Calculated properties

According to DFT (PBEsol), sapphire (alumina) (at 10 GPa) has a (V − V0)/V0 of -3.721 %.